Computed values

## Mg4Ta2S9 (magnesium tantalum sulfide) [P-3c1]
GGA-PBEsol results
formation energy per atom: -1.1 eV atom⁻¹

## Cu [Fm-3m], under uniaxial strain of +1.6% in the [110] direction
r²SCAN results
DOS within ~0.2 eV of E_F: 0.283 states/eV per atom
average Fermi velocity: 11.51 10⁵ m/s
strain energy E_s: 0.960 meV per atom
axial stress under uniaxial loading (tensile positive): 1.808 GPa

## zinc-blende CdTe [F-43m], +1% uniaxial strain along [111], other dimensions held
B3LYP results
calculated energy gap: 1.8 eV
experimental value: unstrained CdTe (zincblende, F-43m): band gap = 1.4 eV

## ordered Hf0.5Zr0.5O2 [P21/c]
GGA-PBEsol results
E − E(P21): 64.78 meV per atom

## Pd4Se (palladium selenide) [P-421c], (001) biaxial strain, ε = -0.5%
r²SCAN results
atomic volume: 16 A^3/atom

## WS2 (tungsten sulfide) [I-42d]
HSE results
remark: doubtful: the step to a band edge, which was taken from another method's bands, may not hold here
calculated energy gap: 0.0 eV
experimental value: WS2 (P63/mmc): band gap = 1.4 eV (bulk, indirect)

## Ta-W compound Ta2W [Fmmm]
GGA-PBEsol results
atomic volume: 17 A^3/atom

## ordered Mg0.75Hg0.25S [P3m1], with the lattice vectors of Cd3HgS4
GGA-PBEsol results
calculated E_g^dir: 1.078 eV